Simulation summary

- yttrium scandium nitride (YScN₂) (P4/mmm, No. 123): DFT (PBEsol) softest optical mode frequency at q = 0 (negative if unstable) -129.8 cm⁻¹